An O atom (bonded to 2 In and 2 Ga at 1.86 to 2.37 Å) in amorphous In-Ga-Zn-O (In:Ga:Zn = 3:2:1) (sample 8, generated by quenching, no defect introduced) was studied in HSE06 on r2SCAN geometries (remark: such values missed their lab check; a learned potential made the glass; the sign means little, as η is near 1), where its oxygen-17 quadrupolar coupling C_Q equals 3.15 MHz.
Within LAK on r2SCAN geometries, an O atom (bonded to 2 In and 2 Zn; 3.53 Å from the defect) at an O vacancy with one H 2.3 Å away (charge +1; as H on metal; the missing O was bonded to 1 In, 1 Ga and 1 Zn; the metals nearest to the vacant site are In at 2.1 Å, Zn at 2.4 Å, Ga at 3.3 Å, In at 3.5 Å and Zn at 3.7 Å) in a-InGaZnO₄ at a low density of 5.24 g/cm³ (remark: such values missed their lab check; a learned potential made the glass; includes a lasting rearrangement of the glass) is found to have an oxygen-17 quadrupolar coupling C_Q of -1.60 MHz.
Within r2SCAN meta-GGA, an O atom (bonded to 1 In, 1 Ga and 1 Zn; 3.46 Å from the defect) at an O vacancy (charge 0; the missing O was bonded to 2 Ga; nearest metals Ga at 1.7 Å, Ga at 1.7 Å, Zn at 2.7 Å, Ga at 2.9 Å and Zn at 3.1 Å) in amorphous In-Ga-Zn-O (In:Ga:Zn = 1:4:1) (remark: such values missed their lab check; a learned potential made the glass) is found to have an oxygen-17 quadrupolar coupling C_Q of 5.87 MHz and an electric field gradient asymmetry parameter of 0.40.
An O atom (bonded to 2 In, 1 Ga and 1 Zn; 3.38 Å from the defect) at interstitial H (charge -1; as H on metal; nearest metals Ga at 1.6 Å, In at 2.6 Å, Ga at 2.7 Å, Zn at 2.7 Å and Ga at 2.8 Å) in amorphous In-Ga-Zn-O (In:Ga:Zn = 2:1:1) was studied in r2SCAN meta-GGA (remark: such values missed their lab check; a learned potential made the glass; usually not the lowest form at this charge; the sign means little, as η is near 1), where its oxygen-17 quadrupolar coupling C_Q equals -2.79 MHz and its electric field gradient asymmetry parameter equals 0.95.